Computed values

| crystal | space group | system | functional | remark | result |
|---|---|---|---|---|---|
| HfSiO4 | I41/amd | +4.5% shear strain between [110] and [001] | mTASK | - | computed minimum direct energy gap 7.486 eV |
| Pt5Au | #123 | at a pressure of 10 GPa | r2SCAN meta-GGA | - | electronic density of states near the Fermi level (within about 0.2 eV) 1.363 states/eV per atom |
| YAu2 | I4/mmm | - | DFT (PBEsol) | - | ρλ perpendicular to the c-axis 16.45 10⁻¹⁶ Ω m²; bulk resistivity × MFP, c direction 13.87 10⁻¹⁶ Ω m² |
| Ca2TiGeO6 | #225 | - | r2SCAN meta-GGA | doubtful | average electron effective mass 1.49 m₀ |
| Li2CdI4 | #12 | - | PET-OMat-S (machine-learned potential) | - | formation energy per atom -1.04 eV per atom |
| Zr4CoPd | #97 | - | DFT-LDA | - | electronic density of states near the Fermi level (within about 0.4 eV) 1.189 states/eV per atom |
| RbCdAs | #129 | - | r2SCAN meta-GGA | - | lowest zone-center optical phonon frequency (negative if imaginary) 60.30 cm-1; orientation-averaged phonon thermal conductivity at 300 K 1.899 W/m·K; lattice contribution to the thermal conductivity normal to the c axis at 300 K 2.417 W/m·K; c-axis component of the lattice thermal conductivity tensor at 300 K 0.861 W/m·K; average lattice thermal conductivity of the isotopically pure crystal at 300 K 1.906 W/m·K |
| Ca2VO3 | #71 | - | HLE16 | - | maximum spin magnetic moment on a single atom 2.876 Bohr magnetons |
| AuCrSe2 | #160 | - | HSE12s | without LO-TO splitting | highest-frequency Γ mode without LO–TO splitting 303 cm-1 |
| SrLa2S2F4 | #139 | (001)-plane biaxial strain: -0.5% | GW (G0W0 from HSE06) | - | computed band-gap energy 3.59 eV |
| HRhS2 | #31 | - | HSE06+D3(BJ) | without LO-TO splitting | highest-frequency Γ mode without LO–TO splitting 2665 cm-1 |
| WHfVO6 | #149 | - | PBEsol+SOC | not the ground state | electronic density of states near the Fermi level (within about 0.2 eV) 0.257 states/eV per atom; maximum spin magnetic moment on a single atom 1.944 Bohr magnetons; maximum on-site orbital magnetic moment (absolute value) 0.114 Bohr magnetons |
| Ag4CuNCl2 | #71 | - | r2SCAN meta-GGA | - | mass density 6.100 g/cc; mean distance to the closest neighbouring atom 2.242 Å; a-axis lattice constant 3.629 Å; unit-cell edge length b 6.248 Å; lattice parameter c 13.93 Å; average Ag-site bond length (first coordination sphere) 2.227 Å |
| ZrFe4Au | F-43m | -0.5% biaxial strain in the (001) plane | r2SCAN+rVV10 | - | net magnetization 1.53 μB/atom |
| Ti2IrB2 | #127 | - | TPSS | - | formation energy per atom -0.98 eV per atom |
| NaICl2 | #15 | (001)-plane biaxial strain: -1% | PBE0 | without LO-TO splitting | highest-frequency Γ mode without LO–TO splitting 273 cm-1 |
| Mo3P | Pm-3n | - | r2SCAN meta-GGA | - | electrical resistivity at 300 K 21.8 μΩ cm |
| Li4OI2 | #139 | - | DFT (PBEsol) | without LO-TO splitting | highest-frequency Γ mode without LO–TO splitting 568 cm-1 |
| CuHg2BS4 | #82 | [100] axis strained uniaxially by +0.75% | DFT (PBEsol) | - | volume per atom 18.8 Å^3/atom |
| AcAlF6 | #166 | at a pressure of 8 GPa | HSE06 hybrid DFT | - | computed band-gap energy 10.35 eV |
| ordered PbS0.4Se0.6 | #139 | - | DFT-LDA | - | computed band-gap energy 0.25 eV |
| PdB3 | P-6m2 | - | r2SCAN meta-GGA | - | mass density 6.646 g/cc; mean distance to the closest neighbouring atom 1.816 Å; a-axis lattice constant 2.921 Å; lattice parameter c 4.695 Å; average distance from the Pd site to its 8 nearest neighbors 2.316 Å |
| ordered Ga0.5Al0.5BP2 | #8 | - | SCAN | - | computed minimum direct energy gap 1.252 eV |
| Nb2GaP | #166 | - | HSE06 hybrid DFT | - | computed band-gap energy 0.00 eV |